DFT results

CoFeB2 (010) in #11, thickness t = 7.5 Å by DFT (PBE) => work function 5.1 eV
Si3C2 in #160, B on the C site (B(C)) (site 4 of 4), dopant: B, 25% by DFT-LDA => density of states within about 0.4 eV of the Fermi level 0.208 states/eV per atom